| crystal | system | functional | remark | EA [eV] |
|---|---|---|---|---|
| GeBi2STe3 | two-dimensional structure | HSE | doubtful | 4.94 |
| GeAs2STe3 | two-dimensional structure | DFT-LDA | doubtful | 4.33 |
| PtSe2 | sheet, on the lattice of ZrSe2 | HSEsol | - | 4.36 |
| InS | two-dimensional structure, -0.8% uniaxial strain in its plane, at right angles to a shortest lattice vector | GGA-PBE | - | 4.62 |
| W2SSe3 | sheet, -0.8% uniaxial strain in its plane, at right angles to a shortest lattice vector | GGA-PBEsol | doubtful | 3.72 |
| BN | two-dimensional structure, +1% biaxial strain in its plane | r²SCAN | - | 0.81 |
| WMo3S8 | sheet | HSE06@PBE | - | 3.85 |
| SnS2 | two-dimensional structure, +3% biaxial strain in its plane | r²SCAN | - | 5.31 |